Within vdW-DF2, a (0 0 1) slab of GaSb (space group P4_2/mnm) (8.7 Å thin film) is found to have an ionization potential of 5.1 eV. As measured, GaSb (F-43m) has an ionisation energy of 4.8 eV (photoemission threshold).
Within PBEsol+D3, a freestanding sheet of Bi2In2Sb2Te9 (space group Cm) (2L) is found to have an ionization potential of 4.9 eV.
Within HSE06 hybrid DFT, substitutional niobium on the hafnium site (NbHf) (site 2 of 3) in a sheet of ordered Hf0.75Ti0.25SSe (1 in every 9 substituted) is found to have an ionization potential of 5.8 eV.
Within HSE06 hybrid DFT, a (1 1 0) slab of Na2HgSe2 (space group I4/mmm) (9.0 Å thin film) is found to have an ionization potential of 5.6 eV.
Within HSE03, a (11-20) slab of InGa2BAs4 (space group R3m) (5.9 Å thin film) is found to have an ionization potential of 4.9 eV.
Within PBEsol+D3(BJ), a (1 0 0) slab of Ga2AlN2P (space group Imm2) (5.1 Å thin film) is found to have an ionization potential of 5.4 eV.
A (0 1 0) slab of ordered Hg0.5Zn0.5S0.75Se0.25 (space group Cm) (6.0 Å thin film) was studied in HSE06 hybrid DFT, where its ionization potential equals 6.5 eV.
Within HSEsol+SOC, a (10-11) slab of BaAl2Ti2O8 (space group P-3) (4.1 Å thin film) is found to have an ionization potential of 7.5 eV.
Within mTASK, the (11-20) surface of MgCd3S3Se (space group P3m1) (10.4 Å film) is found to have an ionization potential of 6.1 eV.
Within r2SCAN meta-GGA, the (001) surface of Ba2PbF6 (space group Immm) (6.4 Å film) is found to have an ionization potential of 5.4 eV.
A (11-20) slab of IrF3 (space group R-3c) (9.9 Å thin film) was studied in HISS+SOC, where its ionization potential equals 8.5 eV.
A (0 0 1) slab of AgGaOS (space group P2_1/c) (11.6 Å thin film) was studied in HISS, where its ionization potential equals 7.2 eV.